Calculated properties

monoclinic HfO2 (P21/c), Rh on Hf's site, charge -2, spin 1/2, about C1 symmetry, nucleus: Rh with 5 O at 2.02 to 2.20 Å, part of the defect and with the most spin / HSE06 (remark: transition-metal guests' couplings missed their lab check; the orbital term is left out, and may be large) / smallest-magnitude principal value of the ¹⁰³Rh hyperfine tensor -9.04 MHz / intermediate-magnitude principal value of the ¹⁰³Rh hyperfine tensor 48.2 MHz / largest-magnitude principal value of the ¹⁰³Rh hyperfine tensor 81.7 MHz / core-polarisation contribution to the isotropic ¹⁰³Rh hyperfine constant 15.8 MHz
rutile SnO2 (P4_2/mnm, no. 136), Rh_{Sn}, charge 0, spin 1/2, about D2h symmetry, nucleus: Rh with 6 O at 1.97 to 2.01 Å, part of the defect and with the most spin / HSE06 (remark: transition-metal guests' couplings missed their lab check; the orbital term is left out, and may be large) / smallest-magnitude principal value of the ¹⁰³Rh hyperfine tensor 16.6 MHz / intermediate-magnitude principal value of the ¹⁰³Rh hyperfine tensor 18.2 MHz / largest-magnitude principal value of the ¹⁰³Rh hyperfine tensor 88.1 MHz / core-polarisation contribution to the isotropic ¹⁰³Rh hyperfine constant 14.8 MHz